Simulation summary

Within r2SCAN (our DFT code, on VASP's structure), B for Si in plane 4 (site 1, with 4 Si as neighbours) at a contact of amorphous Ti0.50Si0.50 on Si, sample 5 is found to have a dopant segregation energy referenced to the bulk of -0.9 eV and a shift in the Schottky barrier for electrons of 0.567 eV. phosphorus substituted for silicon at site 1 (next to 1 Ge and 3 Si) in atomic plane 3 of wide sample 10 of an amorphous Ti₀.₅₀(Si,Ge)0.50 contact on Si₀.₅Ge₀.₅ was studied in HSE06 (our DFT code, unrelaxed), where its dopant segregation energy referenced to the bulk equals -0.83 eV and its shift in the Schottky barrier for electrons equals -0.388 eV.